First-principles data

Compound  Space group  Case  Method  Remark  Result
Rh2 Sn1 Y1  P6₃/mmc  -  AM05  doubtful: it includes the strain energy of another functional's geometry  formation energy per atom -0.7 eV atom⁻¹
Au2 Ir1 Mg3  P4/mmm  -  HSE  -  computed bandgap energy 0.0 eV
wurtz-stannite Ag₂CdSiS₄  -  substitutional Ta on the Cd site (Ta_Cd), 1 in 4  r2SCAN+D3(BJ)  -  M_tot per cell 0.926 Bohr magnetons; maximum site-projected spin moment 0.282 Bohr magnetons
SnSi5CGe5  Pmm2  neutral Sn vacancy, 48-atom cell  r²SCAN  -  average outward relaxation of the first-neighbor shell around the defect -0.396 Å; largest displacement magnitude among host-lattice atoms 0.573 Å